DFT results

| Compound | Symmetry | Theory | K_0 [GPa] |
|---|---|---|---|
| Rb2SeBr6 | Fm-3m | PET-OMAD-S (machine-learned potential) | 13 |
| strontium digallide (SrGa2) | P6/mmm | DFT (PBEsol) | 47 |
| AlCa3 | Fm-3m | DFT (PBEsol) | 28 |
| ReW3S2Se6 | Pm | GFN1-xTB (tight binding) | 53 |